Simulation summary

IrCaBa2 (Immm, no. 71); r2SCAN+rVV10; plasma energy 2.26 eV; square root of the mean-square Fermi velocity 3.99 ×10⁵ m/s; ρ_0λ product 40.1 ×10⁻¹⁶ Ω m²; lowest Drude plasma frequency 2.10 eV; largest principal plasma frequency 2.54 eV; ρλ along the most favorable axis 33.4 ×10⁻¹⁶ Ω m²